Simulation summary

AgLuSrSe$_3$ in Cmcm, No. 63, in the unit cell of SrLaAgSe$_3$ by HSE06 → theoretical minimum direct band gap 2.439 eV
Al$_2$SrC$_2$ in P$\bar{3}$m1, No. 164, +1.6% (0001) biaxial strain by rSCAN → theoretical minimum direct band gap 1.746 eV
ordered In$_{0.625}$Ga$_{0.375}$As in R3m, No. 160, in the unit cell of In$_5$Ga$_3$P$_8$ by HSE06 → theoretical minimum direct band gap 0.977 eV
ordered BBr$_{0.5}$I$_{2.5}$ in Pm, No. 6, 4 GPa by HSE06+D3 → theoretical minimum direct band gap 3.126 eV